Calculated properties

crystal & symmetry & case & theory & work function Φ [eV] \\
\hline
ZrPt6Sn & P4/mmm & (113) surface & r²SCAN+rVV10 & 4.98 \\
yttrium silver silicide Y$_5$Ag$_2$Si$_2$ & Cmce & (100) surface & r2SCAN & 3.89 \\
yttrium platinum sulfide Y$_4$PtS$_2$ & Cmcm & (010) surface & r2SCAN & 3.07 \\
hafnium tantalum vanadium nitride HfTaVN & P4/nmm & (110) surface & r2SCAN & 3.84 \\
intermetallic PrHfPd$_6$ & P4/mmm & (113) surface & r2SCAN & 3.95 \\
intermetallic SrPt$_3$Cu$_2$ & P6/mmm & (21$\bar{3}$1) surface & r2SCAN & 4.24 \\
NaPd3B & P6/mmm & (10-12) surface & r2SCAN & 3.97 \\
(11-21)-oriented intermetallic SmPt2Cu3 surface & P6/mmm, #191 & - & r2SCAN & 4.14 \\
(201)-oriented intermetallic Hf2TcGa2 surface & P4/mbm, #127 & - & r2SCAN & 4.51 \\
orthorhombic MnCoSi & Pnma & (101) surface & r2SCAN & 4.38 \\
Ti3IrN & Imma & (031) surface & PBEsol & 4.15 \\
Co2Ta4Se13 & C2/m & (40-3) surface, no spin & r²SCAN+rVV10 & 5.05 \\
intermetallic HfTiIr & Imma & (103) surface & r2SCAN & 3.87 \\
tantalum carbide Ta$_3$C & R$\bar{3}$m & (10$\bar{1}$4) surface & r2SCAN & 4.44 \\
lithium cobalt nitride LiCoN & Pmma & (001) surface & r2SCAN & 4.38 \\
Ti$_4$CO & Imma & (110) surface & r2SCAN & 3.84 \\
HfGaGe & Cmcm & (010) surface & r²SCAN+rVV10 & 4.19 \\
cubic perovskite TaSrO$_3$ & Pm$\bar{3}$m & (100) surface & r2SCAN & 2.48 \\
titanium sulfide TiS & P$\bar{6}$m2 & (11$\bar{2}$2) surface & r2SCAN & 3.08 \\
hafnium sulfide Hf$_3$S & Cmcm & (010) surface & r2SCAN & 3.74 \\
Pd6S & P-31c & (11-22) surface & RPBE & 4.74 \\
intermetallic YNiIn$_2$ & Cmcm & (130) surface, spin polarization neglected & r2SCAN & 3.79 \\
CrNi3Sb4 & P-3m1 & (10-11) surface & r2SCAN & 4.73 \\
hafnium titanium nitride HfTi$_3$N & C2/m & (22$\bar{1}$) surface & r2SCAN & 3.95 \\